Calculated properties

At the RPBE//rev-vdW-DF2 level, C2H5 adsorbed on Ru(0001) precovered with 1.9 chd per nm² (1.59 nm² cell, chd: 1,3-cyclohexadiene) (remark: the same calculation in rev-vdW-DF2 missed its lab check on clean surfaces; the clean surface's cell may differ in width) shows a change in adsorption energy from the clean surface (positive if weaker) of 0.32 eV.
At the HSE06-D3//r2SCAN+rVV10 level, WF6 on clean F-43m ZnS(110) (adsorbed without dissociation, 0.82/nm²) (remark: the same calculation in r2SCAN+rVV10 missed its lab check) shows an adsorption energy (negative if bound) of -0.43 eV.
At the DFT (PBEsol) level, diffusion of tantalum atoms through the body-centred cubic molybdenum lattice (remark: the same calculation in r2SCAN missed its lab check) shows an energy of the substitutional Ta above the most stable state of Ta there of 0.00 eV and an energy of the pair of substitutional Ta and a vacancy on Mo sites above the most stable state of Ta there of 2.98 eV.
According to PBEsol ΔSCF on r2SCAN+rVV10 geometries, a surface F atom (bonded to Si of the adsorbate; level with the adsorbate-free surface's top heavy atom) beside reacted SiMe3Cl (split into C3H9Si (on F) and Cl (on Zn)) on ZnO(10-10) (wurtzite), fluorinated, 11.9 F per square nanometre (coverage = 0.75/nm2) (remark: its lab check passed, but had no case like this; the surface is metastable, as it has a lower form; other products may be lower) has a core-level F 1s binding energy (from the vacuum level of the adsorbate-free surface, calibrated to one measured line) of 691.98 eV.
At the r2SCAN+rVV10//rev-vdW-DF2 level, the reaction 1/2 [RuF5]2(g) + 7/4 Si2H6(g) → RuSi(s) + 5/2 SiH2F2(g) + 11/4 H2(g) (remark: this method missed its lab check, putting depositions too far uphill) shows an electronic reaction energy of -11.20 eV, a reaction free energy with each gas at 1 bar (200 °C) of -12.94 eV, a reaction free energy with each gas at 1 bar (300 °C) of -13.28 eV and a reaction free energy with each gas at 1 bar (400 °C) of -13.62 eV.
At the transition-state theory with Eckart tunneling on r2SCAN-D4//ωB97X-D3(BJ) level, the oxo-transfer reaction PtCl2(CO)2 + N2O → PtOCl2(CO)2 + N2 in the gas phase (remark: the same calculation in ωB97M-V missed its lab check on rates; a lower saddle may exist; needs a change of spin, so may be far slower; a path in another spin may be far faster; strong spin-orbit coupling is left out; a far lower saddle may exist) shows a log10 of the rate constant in cm³ molecule⁻¹ s⁻¹ (100 °C, triplet path, high-pressure limit) of -52.1, a log10 of the rate constant in cm³ molecule⁻¹ s⁻¹ (200 °C, triplet path, high-pressure limit) of -43.7, a log10 of the rate constant in cm³ molecule⁻¹ s⁻¹ (300 °C, triplet path, high-pressure limit) of -38.2 and a log10 of the rate constant in cm³ molecule⁻¹ s⁻¹ (400 °C, triplet path, high-pressure limit) of -34.3.
According to r2SCAN ΔSCF, an O atom (neighbours Ga at 1.84 Å (which has 4 O), Zn at 1.96 Å (3 O), Zn at 2.09 Å (5 O), Zn at 2.23 Å (4 O); 2.83 Å from the defect) at an O vacancy holding one H (charge +1; as H on metal; the missing O was bonded to 1 Ga and 3 Zn; nearest metals Ga at 1.8 Å, Zn at 2.0 Å, Zn at 2.3 Å, Zn at 2.8 Å and Ga at 3.4 Å) in a-In–Ga–Zn–O with cation ratio In:Ga:Zn = 1:3:6 (remark: not checked against measurements; a learned potential made the glass; without the cell's charged background, about 0.2 eV higher per unit of positive charge) has a core-level O 1s binding-energy shift (relative to its element's mean in the defect-free film) of 0.01 eV.
According to r2SCAN+rVV10, sphalerite-structure GaN:(Li,P) with 8.33 at.% Li and 8.33 at.% P relative to all cations (stress-free, Ga40Li4P4N48 SQS supercell, one configuration) (remark: not checked against measurements) has an energy relative to the wurtzite phase of -62.1 meV per formula unit.
At the PBEsol on r2SCAN geometries level, Ir diffusing by the vacancy mechanism in Al3Ni2 [P-3m1] (substitutional on the Ni site, paired with V_Ni) (remark: not checked against measurements) shows a solute-vacancy binding energy (positive if they attract) of 0.08 eV.
According to r2SCAN meta-GGA, polar o-ZrO2 co-doped on the cation sublattice with Ge (3.12%) and Ce (3.12%) (σ = 0, one Zr30GeCeO64 SQS supercell, coherent polarization reversal with polar/spacer layer exchange) (remark: not checked against measurements) has a switching barrier of 22.3 meV per formula unit, an energy of the reversed state relative to the start, with the dopants left in place of 1.1 meV per formula unit and a spontaneous polarization (half the charge switched along c) of 45.3 μC/cm².
At the r2SCAN on HSE06 geometries level, a Hf_Si-B_Si pair in β-trisilicon tetranitride [P6_3/m] (charge 0, spin 1/2, about Cs symmetry, nucleus: Si with 4 N at 1.73 to 1.76 Å, 3.2 Å from the atom with the most spin, mean of 2 alike) shows a net spin on the atom (in its Voronoi cell) of 0.001 electrons.
At the rev-vdW-DF2 level, Cu(Me-amd) adsorbed on Al-terminated θ-CuAl2(001) precovered with 21.9 Cu per nm² (1.46 nm² cell, Me-amd: N,N'-dimethylacetamidinate) (remark: this method missed its lab check on clean surfaces; the surface itself rearranges; the layer rearranges into a lower form than its reference; an adsorbed state may be short-lived; the layer has a lower arrangement that the search missed; the layer is metastable) shows an adsorption energy (negative if bound) of -4.51 eV.
According to rev-vdW-DF2, bulk diffusion of Cl in Ir (remark: the same calculation in r2SCAN missed its lab check) has an energy of the substitutional Cl above the most stable state of Cl there of 0.00 eV and an energy of the pair of substitutional Cl and a vacancy on Ir sites above the most stable state of Cl there of 0.11 eV.
According to DFT (PBEsol), the band of the bend of NH bonded to three Hf (the higher in wavenumber of 2 such; one mode per cell) at the reacting site after the step N-H* + HfCl4 → N-HfCl3* + HCl on aminated monoclinic HfO2(001) with surface densities of 3.8 bridging NH2/nm² and 3.8 bridging OH/nm² (cell area 1.1 nm²) (remark: such values missed their lab check in r2SCAN+rVV10; the product may have lower forms) has a harmonic wavenumber of 728 cm-1.
At the rev-vdW-DF2 level, COH adsorbed on Al-terminated NiAl(100) (remark: this method missed its lab check; some starts fell apart, so it may be short-lived) shows a formation energy (against CH4(g), H2O(g) and H2(g)) of 1.72 eV.
At the r2SCAN+rVV10 level, EtOH adsorbed on fluorinated monoclinic ZrO2(001), with 7.5 bridging F per nm² (adsorbed without dissociation, 0.93/nm²) shows a net Bader charge on the adsorbate of 0.07 e and a vacuum level shift on adsorption of -0.69 eV.
According to PBEsol on r2SCAN geometries, a struck C lattice atom in SiC (carborundum) [P6_3mc] (one simulation of a 27.1 eV primary knock-on atom with 4 bonds to Si on one of the crystallographically distinct 4H sites, supercell of 192 atoms at 0 K, launched in the [-1 0.52 0.48 0.73] direction, 45° from head-on to a bonded atom, along a line missing the silicon atom 4.3 Å ahead by 0.9 Å) (remark: not checked against measurements; run without spin, though a magnetic state lies lower) has an energy stored in the relaxed damage of 10.71 eV.
According to RPBE//r2SCAN+rVV10, the etch step *In + *PH2 + HF(g) → *In-F + PH3(g) (HF turning PH2 into PH3; once the site has reacted with 2 HF) on clean InP(110) surface (1.47 nm² surface cell) (remark: not checked against measurements; a better way to the gas may need less; a higher saddle may lie on the way; the saddle covers only a later part of the step) has an overall barrier (largest rise from any state to a later one, desorption included) of 0.59 eV.
According to CCSD(T)//ωB97X-D3(BJ), the gas-phase dissociation SiMe3(NHtBu) → SiMe3 + NHtBu (remark: not checked against measurements) has a bond dissociation energy at 0 K of 4.41 eV.
At the r2SCAN+rVV10 level, the band of the Si-O stretch of OH bonded to Si (mixed with the motion of the slab's own bonds; bend of OH bonded to Si; the higher in wavenumber of 2 such; 6 modes per cell) at the reacting site after the step Hf-O-H* + ZrCl4 → Hf-O-ZrCl3* + HCl (earlier: HfCl4 binds at O-H and loses Cl as HCl, then H2O replaces the grafted group's Cl with OH, releasing HCl (three times)) on (101)-oriented alpha-cristobalite SiO2 with 4.9 Q3 Si-OH surface sites per nm² (cell area 1.6 nm²) (remark: not checked against measurements; the product may have lower forms) shows an infrared intensity (per cell, field normal to the surface) of 110 km/mol.
At the scalar-relativistic r2SCAN level, an isolated system of one neutral rhenium atom and one neutral osmium atom (pair energy minus the sum of the isolated-atom energies, lowest state found) (remark: not checked against measurements; lacks spin-orbit coupling, which matters here) shows an interaction energy (1.8 Å apart) of -1.540 eV and an interaction energy (2 Å apart) of -3.651 eV.
At the HSE06 on r2SCAN geometries level, an In atom (bonded to 6 O at 2.10 to 2.45 Å) in amorphous In-Ga-Zn oxide (In:Ga:Zn = 2:3:1) (defect-free, quenched sample 6) (remark: such values missed their lab check, which had only other elements; a learned potential made the glass) shows a quadrupole coupling C_Q of ¹¹⁵In of -262 MHz.
According to DFT (PBEsol), Ru_i migration in zinc blende aluminium arsenide [F-43m] (path: the lowest for long-range travel, charge 0) (remark: not checked against measurements) has a lowest principal value of the saddle's elastic dipole less the ground state's orientation average (positive if it expands the crystal) of 1.0 eV, a middle principal value of the saddle's elastic dipole less the ground state's orientation average (positive if it expands the crystal) of 4.8 eV and a highest principal value of the saddle's elastic dipole less the ground state's orientation average (positive if it expands the crystal) of 5.4 eV.
At the binary-encounter-Bethe (BEB) theory on G0W0 levels//ωB97X-D3(BJ) level, gaseous LaCl2(OMe) (name: dichloro(methoxo)lanthanum) (remark: not checked against measurements) shows a total electron-impact ionization cross section at 100 eV of 17.0 Å², a total electron-impact ionization cross section at 200 eV of 13.2 Å², a total electron-impact ionization cross section at 500 eV of 7.66 Å² and a total electron-impact ionization cross section at 1000 eV of 4.61 Å².